intermetallic VWNiIr (space group Pmmm)
functional: r²SCAN
imaginary part of the interband dielectric function at 0.5 eV: 59
imaginary part of the interband dielectric function at 0.75 eV: 46
imaginary part of the interband dielectric function at 1 eV: 44
imaginary part of the interband dielectric function at 1.25 eV: 40
imaginary part of the interband dielectric function at 1.5 eV: 40
imaginary part of the interband dielectric function at 2 eV: 38

UAuGa (space group P63/mmc)
functional: r²SCAN
imaginary part of the interband dielectric function at 3 eV: 20
imaginary part of the interband dielectric function at 5 eV: 8.9

intermetallic PdPt5Sn2 (space group Pbam)
functional: r²SCAN
imaginary part of the interband dielectric function at 3 eV: 18
imaginary part of the interband dielectric function at 5 eV: 8.0

intermetallic HfIr2Pt (space group P4/mmm)
functional: r²SCAN
imaginary part of the interband dielectric function at 3 eV: 32
imaginary part of the interband dielectric function at 5 eV: 14

intermetallic ZrRh6In5 (space group Cmmm)
functional: r²SCAN
imaginary part of the interband dielectric function at 3 eV: 13
imaginary part of the interband dielectric function at 5 eV: 8.9

NiCu4 (space group R-3m)
functional: r²SCAN
imaginary part of the interband dielectric function at 0.5 eV: 63
imaginary part of the interband dielectric function at 0.75 eV: 39
imaginary part of the interband dielectric function at 1 eV: 23
imaginary part of the interband dielectric function at 1.25 eV: 17
imaginary part of the interband dielectric function at 1.5 eV: 14
imaginary part of the interband dielectric function at 2 eV: 13

ordered Sr0.5Ca0.5Mg (space group P4/mmm)
functional: r²SCAN
imaginary part of the interband dielectric function at 3 eV: 4.8
imaginary part of the interband dielectric function at 5 eV: 1.7

Ba2Ag3In4Ge (space group P-4m2)
functional: r²SCAN
imaginary part of the interband dielectric function at 0.5 eV: 88
imaginary part of the interband dielectric function at 0.75 eV: 58
imaginary part of the interband dielectric function at 1 eV: 28
imaginary part of the interband dielectric function at 1.25 eV: 24
imaginary part of the interband dielectric function at 1.5 eV: 19
imaginary part of the interband dielectric function at 2 eV: 13

YPt4Au8 (space group I4/mmm)
functional: r²SCAN
imaginary part of the interband dielectric function at 0.5 eV: 72
imaginary part of the interband dielectric function at 0.75 eV: 58
imaginary part of the interband dielectric function at 1 eV: 36
imaginary part of the interband dielectric function at 1.25 eV: 26
imaginary part of the interband dielectric function at 1.5 eV: 20
imaginary part of the interband dielectric function at 2 eV: 19

intermetallic TaMoAu (space group P21/m)
functional: r²SCAN
imaginary part of the interband dielectric function at 0.5 eV: 67
imaginary part of the interband dielectric function at 0.75 eV: 35
imaginary part of the interband dielectric function at 1 eV: 28
imaginary part of the interband dielectric function at 1.25 eV: 27
imaginary part of the interband dielectric function at 1.5 eV: 29
imaginary part of the interband dielectric function at 2 eV: 24

intermetallic YbAu (space group Pnma)
functional: r²SCAN
imaginary part of the interband dielectric function at 3 eV: 6.3
imaginary part of the interband dielectric function at 5 eV: 4.7

Y4PS3 (space group Pm-3m)
functional: r²SCAN
imaginary part of the interband dielectric function at 0.5 eV: 20
imaginary part of the interband dielectric function at 0.75 eV: 3.8
imaginary part of the interband dielectric function at 1 eV: 1.8
imaginary part of the interband dielectric function at 1.25 eV: 1.2
imaginary part of the interband dielectric function at 1.5 eV: 0.94
imaginary part of the interband dielectric function at 2 eV: 0.94